transition-state theory on HSE06-D3(BJ)//r²SCAN+rVV10 run on amorphous SiO2 surface bearing 4.1 OH groups per nm², (cyclopentadienyl)trimethoxohafnium adsorbed on a full inhibitor layer of acetic acid (bound by AcOH + OH* → C2H3O2* + H2O; 3.4 per nm²), lateral cell area 1.45 nm², under 10 Pa of gas (remark: not checked against measurements; one patch of a glass that a learned potential made; the slab has a lower form; with estimated vibrations) finished: log10 of the equilibrium site occupancy (fraction of sites) by the intact molecule at 250 °C, neglecting reactions = -12.5
transition-state theory on rev-vdW-DF2//r²SCAN+rVV10 run on amorphous HfO2 with 6.7 OH per nm², bis(cyclopentadienyl)dimethylhafnium adsorbed on a full inhibitor layer of acetic acid (bound by AcOH + OH* → C2H3O2* + H2O; 6.7 per nm²), less one molecule per cell,, 1.19 nm² cell, gas at 10 Pa (remark: not checked against measurements; one patch of a glass that a learned potential made; with estimated vibrations) finished: log10 of the equilibrium site occupancy (fraction of sites) by the intact molecule at 250 °C, neglecting reactions = -8.7